the gas-phase dissociation GeH3(NHtBu) → GeH3 + NHtBu was studied in PBE0-D3(BJ)//ωB97X-D3(BJ) (remark: not checked against measurements), where its BDE at 0 K equals 3.17 eV.

O trapped at a vacancy of Ta in trigonal Ta2N (tantalum heminitride) (P-31m, no. 162) was studied in r2SCAN+rVV10 on rescaled r2SCAN geometries (remark: not checked against measurements), where its log10 of the vacancy concentration per host atom required to trap 50% of the O at 100 °C equals -21.5, its log10 of the vacancy concentration per host atom required to trap 50% of the O at 400 °C equals -12.3 and its log10 of the vacancy concentration per host atom required to trap 50% of the O at 800 °C equals -7.9.

the gas-phase reaction Al(hfac)3 + H2O → Al(OH)(hfac)2 + Hhfac (hfac: hexafluoroacetylacetonato) was studied in transition-state theory on ωB97M(2)//PBE0-D3(BJ) (remark: not checked against measurements; the saddle lies below the separated products; the barrier from the reactants' complex may be much higher), where its log10 k_eff (s⁻¹) per molecule at 100 Pa co-reactant pressure and 200 °C equals -7.2, its log10 k_eff (s⁻¹) per molecule at 100 Pa co-reactant pressure and 300 °C equals -5.4 and its log10 k_eff (s⁻¹) per molecule at 100 Pa co-reactant pressure and 400 °C equals -4.2.

One Ne atom in non-crystalline Al2O3 (at one cell's bottleneck, in a ring of 5 Al and 5 O atoms, centred 1.81 Å from the nearest atom of the undisturbed glass, closest contact Ne to Al 2.17 Å, at the transition state) was studied in r2SCAN+rVV10 (remark: a learned potential made the glass; bonds of the glass change), where its highest harmonic normal-mode frequency of the gas species with the glass network fixed equals 450 cm⁻¹ and its rigid-host harmonic frequency ω of guest mode 2 (in descending order of frequency) equals 350 cm⁻¹.

The reaction Si-O + HBr → Si-Br + H-O of one molecule with one Si-O bond in non-crystalline Si2N2O (at one 1.6 Å bond picked as typical, with the attacked Si bonded to 3 O and 1 N, and the leaving O to 2 Si at an angle of 145° to the bond) was studied in r2SCAN on r2SCAN+rVV10 geometries (remark: the same calculation in r2SCAN+rVV10 missed its lab check on reaction energies; a learned potential made the glass; other bonds change too; the attacked bond doesn't fully break), where its reaction energy ΔE referenced to the isolated molecule and the bare glass, negative if favorable equals 2.78 eV.

an adsorbed Ir 2-mer on O-modified Mo(110) (2×1 adlayer, θ = 1/2, threefold-coordinated sites) (lowest form found, including any reaction with the surface) was studied in r2SCAN+rVV10 (remark: this method missed its lab check; it reacts with the surface, and a lower structure may well be missing), where its energy released per atom when isolated adatoms aggregate into the cluster (positive if exothermic) equals 0.63 eV, its energy per metal atom referenced to the bulk phase of the metal equals 1.14 eV and its cluster binding energy per atom with respect to atoms in vacuum (> 0 if bound) equals 6.44 eV.

Within ωB97M-V//r2SCAN+rVV10, Hf(NMe2)4 adsorbed on bare GaAs(110) (coverage 0.74 per nm², intact) (remark: the same calculation in r2SCAN+rVV10 missed its lab check) is found to have an E_ads (negative for stable adsorption) of -2.22 eV.

Within CCSD(T)//PBE0-D3(BJ), the gas-phase reaction SiH4 + HF → SiH3F + H2 is found to have an enthalpy of reaction at 298 K of -111.6 kJ mol⁻¹.

Within transition-state theory on r2SCAN+rVV10, one Kr atom in borophosphosilicate glass with three B and two P to 14 Si (modelled as Si28B6P4O75) (at one cell's bottleneck, in a ring of 5 Si, 2 P and 7 O atoms, centred 0.89 Å from the nearest atom of the undisturbed glass, closest contact Kr to O 2.79 Å) (remark: not checked against measurements; the glass is a bond-switching model; bonds of the glass change; counted from a lower form of the glass; uncertain by an order of magnitude or more; a real film may be far more permeable) is found to have a log10 of that cell's dilute-gas permeability in mol/(m s Pa) at 25 °C of -33.1, a log10 of that cell's dilute-gas permeability in mol/(m s Pa) at 200 °C of -26.1, a log10 of that cell's dilute-gas permeability in mol/(m s Pa) at 400 °C of -22.5 and a log10 of that cell's dilute-gas permeability in mol/(m s Pa) at 900 °C of -18.9.

oxygen vacancy (V_O) close to the interface between amorphous Al2O3 and amorphous SiO2 (1.2 Å into the amorphous Al2O3 from interface 1, total charge 0, reaction: the O vacancy + H2 → 2 H on its cations) was studied in r2SCAN + transition-state theory with a kT/h prefactor (remark: one path at one site in one model; not checked against measurements), where its order of magnitude, log10(k/s⁻¹), of the forward rate with zero-point vibrational energy correction at 125 °C equals 10.7, its order of magnitude, log10(k/s⁻¹), of the forward rate with zero-point vibrational energy correction at 400 °C equals 11.8, its log10 of the ZPE-corrected reverse rate constant in s⁻¹ at 125 °C equals -20.4 and its log10 of the ZPE-corrected reverse rate constant in s⁻¹ at 400 °C equals -6.6.

CH3C(CH2)CH3 adsorbed on Si-terminated Mo5Si3(110) was studied in r2SCAN+rVV10//rev-vdW-DF2 (remark: the same calculation in rev-vdW-DF2 missed its lab check on binding energies), where its harmonic ΔG_ads at 200 °C, 10 Pa equals -0.14 eV, its harmonic ΔG_ads at 300 °C, 10 Pa equals 0.13 eV and its harmonic ΔG_ads at 400 °C, 10 Pa equals 0.40 eV.

pseudomorphic Au on Pt(100) (2 monolayers) was studied in r2SCAN+rVV10, where its WF equals 5.26 eV, its minimum interatomic distance between the first monolayer and substrate Pt equals 2.88 Å, its Bader partial charge per atom in the first layer equals 0.05 e, its magnitude of the Hirshfeld spin moment per top-layer atom equals 0.00 Bohr magnetons and its surface d-band center vs. E_F, top layer equals -3.57 eV.

SO2 adsorbed on α-quartz SiO2(0001) with 9.7 × 10¹⁴ geminal silanols per cm² (coverage 0.70 per nm², intact) was studied in ωB97M-V//r2SCAN+rVV10 (remark: the same calculation in r2SCAN+rVV10 missed its lab check), where its E_ads (negative for stable adsorption) equals -0.30 eV.

A Mo atom (bonded to 6 F, and to Ru of the surface) of intact adsorbed MoF6 on bare (110) face of RuAl (coverage 1.00 per nm²) was studied in PBEsol ΔSCF on r2SCAN+rVV10 geometries (remark: not checked against measurements; partly dissociated, with a bond stretched by over 18%; at best metastable, as a reacted form is lower; less sure for a transition metal in a compound), where its Mo 3d5/2 binding energy shift relative to Mo bonded to 6 F in gas-phase MoF6, with the work function of the adsorbate-free surface added equals -8.04 eV.

Within DFT (r2SCAN), hexagonal Al3Zr4 (P6/mmm, no. 191) (remark: not checked against measurements) is found to have a ρλ along the a axis at constant λ of 21.8 ×10⁻¹⁶ Ω m², a ρ₀λ product along c (constant mean free path approximation) of 12.1 ×10⁻¹⁶ Ω m² and an orientation-averaged ρ₀λ figure of merit in the constant-mean-free-path approximation of 17.2 ×10⁻¹⁶ Ω m².

Within ωB97X-D3(BJ), gaseous In(iPr-fmd)2⁺ (singlet, cation of: bis(N,N'-diisopropylformamidinato)indium) is found to have a Hirshfeld charge q(In) of 0.74 e and a Hirshfeld charge on each N,N'-diisopropylformamidinato ligand of 0.13 e.